formula & case & theory & remark & result \\
\hline
NH$_{3}$* dissociation to NH$_{2}$* + H* on Si-terminated PtSi(011) (cell axes ordered b < a < c) & - & harmonic transition-state theory on r²SCAN+rVV10//rev-vdW-DF2 & the same calculation in rev-vdW-DF2 missed its lab check on barriers & log10 of the rate constant of the forward reaction in s⁻¹ at 200 °C 4.6; log10 of the rate constant of the forward reaction in s⁻¹ at 300 °C 6.0; log10 of the rate constant of the forward reaction in s⁻¹ at 400 °C 6.9; common logarithm of the rate constant of the back reaction in s⁻¹ per site, at 300 °C and unit coverages -2.2; log10 of the reactive sticking coefficient at 300 °C 0.0 \\
the reaction TiCl4* + SiH3* → TiCl3* + SiH3Cl* on Si-terminated C49-TiSi2(021) (axes a < c < b) & - & harmonic transition-state theory on optB88-vdW//rev-vdW-DF2 & the same calculation in rev-vdW-DF2 missed its lab check on barriers; a lower minimum lies just before the saddle; DFT didn't follow the whole path & log10 of the forward rate constant in site⁻¹ s⁻¹ at 200 °C and unit coverages 2.9; log10 of the forward rate constant in site⁻¹ s⁻¹ at 300 °C and unit coverages 4.5; log10 of the forward rate constant in site⁻¹ s⁻¹ at 400 °C and unit coverages 5.6 \\
the reaction CCCCC* → CCC* + C2* on Ir(211) & - & harmonic transition-state theory on optB88-vdW//rev-vdW-DF2 & the same calculation in rev-vdW-DF2 missed its lab check on barriers & log10 of the rate constant of the forward reaction in s⁻¹ at 200 °C -1.0; log10 of the rate constant of the forward reaction in s⁻¹ at 300 °C 1.4; log10 of the rate constant of the forward reaction in s⁻¹ at 400 °C 3.0; common logarithm of the rate constant of the back reaction in s⁻¹ per site, at 300 °C and unit coverages -1.4 \\
elementary step Ti(C$_{2}$H$_{5}$)Br$_{3}$* + * → TiBr$_{3}$* + C$_{2}$H$_{5}$* on Al-terminated Al$_{3}$Ti(110) & - & harmonic transition-state theory on RPBE//rev-vdW-DF2 & - & log10 of the rate constant of the forward reaction in s⁻¹ at 200 °C 9.3; log10 of the rate constant of the forward reaction in s⁻¹ at 300 °C 10.1; log10 of the rate constant of the forward reaction in s⁻¹ at 400 °C 10.6 \\
surface reaction C5H5* → cyclo[CCHCHCHCH]* + H* on Mo$_{3}$Si(110) (Si termination) & - & harmonic transition-state theory on optB88-vdW//rev-vdW-DF2 & the same calculation in rev-vdW-DF2 missed its lab check on barriers & log10 of the rate constant of the forward reaction in s⁻¹ at 200 °C 3.2; log10 of the rate constant of the forward reaction in s⁻¹ at 300 °C 4.8; log10 of the rate constant of the forward reaction in s⁻¹ at 400 °C 6.0; common logarithm of the rate constant of the back reaction in s⁻¹ per site, at 300 °C and unit coverages 5.4 \\
dissociation of adsorbed CH$_{3}$CH$_{2}$CH$_{2}$ into CH$_{3}$CHCH$_{2}$* and H* on Al-terminated θ-CuAl$_{2}$(001) & - & harmonic transition-state theory on RPBE//rev-vdW-DF2 & - & log10 of the rate constant of the forward reaction in s⁻¹ at 200 °C 1.4; log10 of the rate constant of the forward reaction in s⁻¹ at 300 °C 3.4; log10 of the rate constant of the forward reaction in s⁻¹ at 400 °C 4.8; common logarithm of the rate constant of the back reaction in s⁻¹ per site, at 300 °C and unit coverages 6.6 \\
bond-breaking step MoO$_{2}$Br$_{2}$* → MoO$_{2}$Br* + Br* on bromine-precovered molybdenum (110), 5.3 Br nm⁻² & 1.12 nm² of surface per periodic cell & harmonic transition-state theory on RPBE//rev-vdW-DF2 & the layer rearranges into a higher form than its reference, and a lower one may exist; the barrier may be too high, as the path starts above the reactants' lowest state; may be too fast, as any rise to the separated fragments isn't counted & log10 of the rate constant of the forward reaction in s⁻¹ at 200 °C 9.9; log10 of the rate constant of the forward reaction in s⁻¹ at 300 °C 10.4; log10 of the rate constant of the forward reaction in s⁻¹ at 400 °C 10.7 \\
reaction H$_{2}$O* + F* → HF* + OH* on the Ru(0001) surface & - & harmonic transition-state theory on RPBE//rev-vdW-DF2 & a lower minimum lies just before the saddle & log10 of the forward rate constant in site⁻¹ s⁻¹ at 200 °C and unit coverages 9.7; log10 of the forward rate constant in site⁻¹ s⁻¹ at 300 °C and unit coverages 10.2; log10 of the forward rate constant in site⁻¹ s⁻¹ at 400 °C and unit coverages 10.6 \\
acac* + HCOOH* → Hacac* + HCOO* on Rh(111) & Hacac: acetylacetone (enol), acac: acetylacetonate & harmonic transition-state theory on optB88-vdW//rev-vdW-DF2 & the same calculation in rev-vdW-DF2 missed its lab check on barriers & log10 of the forward rate constant in site⁻¹ s⁻¹ at 200 °C and unit coverages 12.5; log10 of the forward rate constant in site⁻¹ s⁻¹ at 300 °C and unit coverages 12.5; log10 of the forward rate constant in site⁻¹ s⁻¹ at 400 °C and unit coverages 12.4; common logarithm of the rate constant of the back reaction in s⁻¹ per site, at 300 °C and unit coverages 9.3 \\
reaction Mo((CH3)3CNH2)N* → MoN* + (CH3)3CNH2* on Mo/N-terminated β-Mo2N(001) & - & harmonic transition-state theory on rev-vdW-DF2 & this method missed its lab check on barriers; the saddle has no imaginary mode on a rigid slab; an earlier saddle may be higher; the saddle is mainly another motion than the bond's breaking & log10 of the rate constant of the forward reaction in s⁻¹ at 200 °C 7.2; log10 of the rate constant of the forward reaction in s⁻¹ at 300 °C 8.1; log10 of the rate constant of the forward reaction in s⁻¹ at 400 °C 8.6; common logarithm of the rate constant of the back reaction in s⁻¹ per site, at 300 °C and unit coverages 10.3 \\
the reaction TaI5* + AlH2* → TaI4* + AlH2I* on Al-terminated Al3Ta(110) & - & harmonic transition-state theory on rev-vdW-DF2 & this method missed its lab check on barriers; a lower minimum lies just before the saddle; further bonds break past the saddle & log10 of the forward rate constant in site⁻¹ s⁻¹ at 200 °C and unit coverages 12.4; log10 of the forward rate constant in site⁻¹ s⁻¹ at 300 °C and unit coverages 12.4; log10 of the forward rate constant in site⁻¹ s⁻¹ at 400 °C and unit coverages 12.4 \\
dissociation of adsorbed BN into adsorbed B and N on Co/Si-terminated CoSi(100) & - & harmonic transition-state theory on rev-vdW-DF2 & this method missed its lab check on barriers; the saddle has no imaginary mode on a rigid slab & log10 of the rate constant of the forward reaction in s⁻¹ at 200 °C -5.7; log10 of the rate constant of the forward reaction in s⁻¹ at 300 °C -2.5; log10 of the rate constant of the forward reaction in s⁻¹ at 400 °C -0.2; common logarithm of the rate constant of the back reaction in s⁻¹ per site, at 300 °C and unit coverages 9.7 \\
HCO* dissociation to CH* + O* on the IrAl(110) surface exposing both Al and Ir & - & harmonic transition-state theory on r²SCAN+rVV10//rev-vdW-DF2 & the same calculation in rev-vdW-DF2 missed its lab check on barriers & log10 of the rate constant of the forward reaction in s⁻¹ at 200 °C 1.6; log10 of the rate constant of the forward reaction in s⁻¹ at 300 °C 3.6; log10 of the rate constant of the forward reaction in s⁻¹ at 400 °C 4.9; common logarithm of the rate constant of the back reaction in s⁻¹ per site, at 300 °C and unit coverages 2.4 \\
abstraction of one CH$_{3}$CH(CH$_{2}$)CH$_{3}$ ligand from Al(CH$_{3}$CH(CH$_{2}$)CH$_{3}$)3F* by RhF$_{5}$* to yield Al(CH$_{3}$CH(CH$_{2}$)CH$_{3}$)2F* and Rh(CH$_{3}$CH(CH$_{2}$)CH$_{3}$)F$_{5}$* on Al/Rh-terminated RhAl(110) & - & harmonic transition-state theory on r²SCAN+rVV10//rev-vdW-DF2 & the same calculation in rev-vdW-DF2 missed its lab check on barriers; a lower path, on which other bonds change too, may exist; only an estimate, as no saddle converged; a reactant or product has no intact minimum & log10 of the forward rate constant in site⁻¹ s⁻¹ at 200 °C and unit coverages -8.7; log10 of the forward rate constant in site⁻¹ s⁻¹ at 300 °C and unit coverages -5.2; log10 of the forward rate constant in site⁻¹ s⁻¹ at 400 °C and unit coverages -2.7 \\
the reaction AlCl3I* → AlCl2I* + Cl* on Al/Sc-terminated Al3Sc(111) & - & harmonic transition-state theory on r²SCAN+rVV10//rev-vdW-DF2 & the same calculation in rev-vdW-DF2 missed its lab check on barriers & log10 of the rate constant of the forward reaction in s⁻¹ at 200 °C 10.3; log10 of the rate constant of the forward reaction in s⁻¹ at 300 °C 10.7; log10 of the rate constant of the forward reaction in s⁻¹ at 400 °C 10.9; common logarithm of the rate constant of the back reaction in s⁻¹ per site, at 300 °C and unit coverages 3.5 \\
reaction cyclo[CH2CHCHCHCHCH]* → C6H6* + H* on Si-terminated hexagonal MoSi2(10-11) & - & harmonic transition-state theory on RPBE//rev-vdW-DF2 & - & log10 of the rate constant of the forward reaction in s⁻¹ at 200 °C 7.9; log10 of the rate constant of the forward reaction in s⁻¹ at 300 °C 9.1; log10 of the rate constant of the forward reaction in s⁻¹ at 400 °C 10.0; common logarithm of the rate constant of the back reaction in s⁻¹ per site, at 300 °C and unit coverages -1.7 \\
CNH* dissociation to CN* + H* on the CoSi$_{2}$(110) surface exposing both Co and Si & - & harmonic transition-state theory on rev-vdW-DF2 & this method missed its lab check on barriers & log10 of the rate constant of the forward reaction in s⁻¹ at 200 °C 5.7; log10 of the rate constant of the forward reaction in s⁻¹ at 300 °C 6.8; log10 of the rate constant of the forward reaction in s⁻¹ at 400 °C 7.6; common logarithm of the rate constant of the back reaction in s⁻¹ per site, at 300 °C and unit coverages 8.6 \\
SiH$_{2}$I* dissociation to SiH$_{2}$* + I* on Si-terminated IrSi(011) (cell axes ordered b < a < c) & - & harmonic transition-state theory on r²SCAN+rVV10//rev-vdW-DF2 & the same calculation in rev-vdW-DF2 missed its lab check on barriers & log10 of the rate constant of the forward reaction in s⁻¹ at 200 °C 11.3; log10 of the rate constant of the forward reaction in s⁻¹ at 300 °C 11.5; log10 of the rate constant of the forward reaction in s⁻¹ at 400 °C 11.7; common logarithm of the rate constant of the back reaction in s⁻¹ per site, at 300 °C and unit coverages 9.4 \\
splitting of surface-bound AlH(CH$_{3}$)$_{2}$ into surface-bound Al(CH$_{3}$)$_{2}$ and H on the Al/Ni-terminated (110) face of NiAl already carrying 12.8 adsorbed aluminum atoms per square nanometer & 0.94 nm² of surface per periodic cell & harmonic transition-state theory on optB88-vdW//rev-vdW-DF2 & the same calculation in rev-vdW-DF2 missed its lab check on clean surfaces' barriers; the surface itself rearranges & log10 of the rate constant of the forward reaction in s⁻¹ at 200 °C 10.9; log10 of the rate constant of the forward reaction in s⁻¹ at 300 °C 11.4; log10 of the rate constant of the forward reaction in s⁻¹ at 400 °C 11.8; log10 of the reactive sticking coefficient at 300 °C 0.0 \\
elementary step CH$_{3}$C(CH$_{2}$)(CH$_{3}$)N* + * → CH$_{3}$C(CH$_{3}$)N* + CH$_{2}$* on Si-terminated TaSi$_{2}$(10-12) & - & harmonic transition-state theory on optB88-vdW//rev-vdW-DF2 & the same calculation in rev-vdW-DF2 missed its lab check on barriers; the barrier may be far too high, as the path may not begin at the reactant's lowest pose & log10 of the rate constant of the forward reaction in s⁻¹ at 200 °C -0.5; log10 of the rate constant of the forward reaction in s⁻¹ at 300 °C 2.0; log10 of the rate constant of the forward reaction in s⁻¹ at 400 °C 3.8 \\
CNH_ad → CN_ad + H_ad on Al-terminated γ-TiAl (110) & - & harmonic transition-state theory on optB88-vdW//rev-vdW-DF2 & the same calculation in rev-vdW-DF2 missed its lab check on barriers & log10 of the rate constant of the forward reaction in s⁻¹ at 200 °C 4.2; log10 of the rate constant of the forward reaction in s⁻¹ at 300 °C 5.8; log10 of the rate constant of the forward reaction in s⁻¹ at 400 °C 6.9; common logarithm of the rate constant of the back reaction in s⁻¹ per site, at 300 °C and unit coverages 0.6 \\
elementary step cyclo[CH(SiH)CHCHCHCH]_ads → Cp_ads + SiH_ads at the nickel/silicon-terminated NiSi(111) surface & - & harmonic transition-state theory on r²SCAN+rVV10//rev-vdW-DF2 & the same calculation in rev-vdW-DF2 missed its lab check on barriers & log10 of the rate constant of the forward reaction in s⁻¹ at 200 °C 8.0; log10 of the rate constant of the forward reaction in s⁻¹ at 300 °C 9.1; log10 of the rate constant of the forward reaction in s⁻¹ at 400 °C 9.9; common logarithm of the rate constant of the back reaction in s⁻¹ per site, at 300 °C and unit coverages -1.5 \\
reaction RhCl(CO)2* + Si* → Rh(CO)2* + SiCl* on Si-terminated MnP-type RhSi(011) (axes b < a < c) & - & harmonic transition-state theory on RPBE//rev-vdW-DF2 & - & log10 of the forward rate constant in site⁻¹ s⁻¹ at 200 °C and unit coverages 8.2; log10 of the forward rate constant in site⁻¹ s⁻¹ at 300 °C and unit coverages 9.2; log10 of the forward rate constant in site⁻¹ s⁻¹ at 400 °C and unit coverages 9.9; common logarithm of the rate constant of the back reaction in s⁻¹ per site, at 300 °C and unit coverages 2.3 \\